CrMoN (space group P4/nmm) by HSE06 → N(E) within ~0.2 eV of E_F 0.337 states/eV per atom, polycrystalline shear modulus in the Voigt-Reuss-Hill approximation 153.5 GPa, E_VRH 400.5 GPa, elastic stiffness coefficient c11 622.5 GPa, elastic stiffness coefficient c12 323.1 GPa, elastic stiffness coefficient c13 148.7 GPa
Ni3W (space group Pm-3n) by r2SCAN+rVV10 → N(E) within ~0.2 eV of E_F 0.229 states/eV per atom
LiKO (space group R3m) by PBEsol → enthalpy of formation -1.3 eV/atom
CaMgSF2 (space group P4mm), on the lattice of SrMgSF2 by HSE06+BSE → E_B of the lowest-lying direct exciton 0.454 eV, lowest dipole-allowed exciton energy 3.916 eV, index of refraction n at a wavelength of 589 nm accounting for electron-hole attraction 1.986
SnIrTe (space group P2_1/c), -4.5% biaxial strain in the (001) plane by LDA (remark: doubtful: the gap is so narrow that the bands may be crossed or inverted) → computed energy band gap 0.1 eV
YSeO3F (space group P2_1/m), +0.75% uniaxial strain along [100] by GW (G0W0@r2SCAN) → computed direct gap E_g,dir 6.766 eV
InCu2TlCl6 (space group R-3), at 2 GPa by HSE06 → lowest zone-center optical phonon frequency (negative if imaginary) 38.13 1/cm
Zn2TiSe2S2 (space group Fmm2) by PET-OMat-S (machine-learned potential) → polycrystalline shear modulus in the Voigt-Reuss-Hill approximation 16.84 GPa, E_VRH 43.20 GPa, Poisson's ratio from the Hill-averaged bulk and shear moduli 0.283, polycrystalline P-wave velocity 3.760 km/s, transverse wave speed c_T in a polycrystalline solid 2.069 km/s, Debye temperature from elastic wave velocities 237.5 K
MoTiN2 (space group Amm2), on the lattice of WMoN2 by PBEsol → N(E) within ~0.2 eV of E_F 0.232 states/eV per atom
BaLuPd2Ga2 (space group P-3m1) by PBEsol → cell volume per atom 22 Å³/atom
Y3HfZr2P6 (space group C2/m) by PET-MAD-S 1.6 (machine-learned potential) → enthalpy of formation -1.7 eV/atom
Ba2FeCd (space group R3m) by SCAN+rVV10 → largest on-site spin moment 3.024 μ_B